transition-state theory on r2SCAN+rVV10 (no better than guessing on published processes) run on adsorbate-free W(110) against non-crystalline Si3N4 with 4.3 NH2 and 4.3 NH per square nanometre, initial uptake of tetrakis(dimethylamido)molybdenum after the inhibitor bis(dimethylamino)dimethylsilane (100 Pa; a full layer wherever it stays), precursor partial pressure 10 Pa (remark: this method missed its lab check on sticking probabilities; first steps on ideal surfaces, not a film's selectivity; one patch of a glass that a learned potential made; the reference surface relaxed to a lower form; the slab has a lower form; this approach missed its lab check on selectivity; uptake on W(110) may be too high) finished: log10 of the W(110)/Si3N4 uptake rate ratio at 150 °C = -15.7, log10 of the W(110)/Si3N4 uptake rate ratio at 250 °C = -13.3, log10 of the W(110)/Si3N4 uptake rate ratio at 350 °C = -11.7